First-principles data

- Zr8C3N4 in No. 12, neutral Zr vacancy (next to 3 C and 3 N), 30-atom cell, from the pure elements: HSE06 (remark: doubtful: it includes the strain energy of another functional's geometry) energy of formation 6.8 eV
- Ag5InSn in P4/mmm, neutral Sn-on-Ag antisite (12-fold site), 28-atom cell, from the pure elements: PBEsol (remark: doubtful) energy of formation 0.5 eV
- sodium lithium beryllium arsenide NaLiBe2As2 in No. 164, neutral Be interstitial, 54-atom cell, from the pure elements: PBEsol energy of formation 2.6 eV
- intermetallic Y4Bi3 in No. 220, neutral Y antisite on the Bi site, 28-atom cell, Y-rich: r²SCAN energy of formation 1.6 eV